We ran r²SCAN-D4//ωB97X-D3(BJ) on the gas-phase DI process e⁻ + InBr₃(CO) → 2e⁻ + InBr₃⁺ + CO (remark: not checked against measurements) and found that its thermochemical onset at 0 K is 10.33 eV.
We ran r²SCAN+rVV10 on the etch step *AlF + *N + HF(g) + HF(g) → *AlF-F + *N-H + HF(g) (HF splitting its H-F bond over AlF and N, with a second HF as the proton's relay) on AlN(101̄0) surface passivated with one fluorine atom on every top-layer aluminum and one hydrogen atom on every top-layer nitrogen (supercell cross-section 0.93 nm²) (remark: the saddle covers only a later part of the step) and found that its ZPE correction to the activation energy from the adsorbed state is -0.05 eV and its ΔZPE (separated reactants → TS) is 0.10 eV.
We ran r²SCAN+rVV10 on Y–Ge co-doped polar o-phase ZrO₂ (Pca2_1) with Y on 6.25% and Ge on 3.12% of cation sites, compensated by vacancies on 1.56% of O sites (0 GPa, one Zr₂₉Y₂GeO₆₃ quasirandom supercell, spatially uniform +P to −P switching, tetragonal pathway) and found that its mean displacement of the anion sublattice relative to the cation sublattice is 0.477 angstrom and its effective charge of an anion over its travel is -1.98 e.
When a single Ru adatom on the Co(0001) surface is calculated with r²SCAN+rVV10 (remark: this method missed its lab check on barriers), the ΔE_hop, easy direction is 0.066 eV.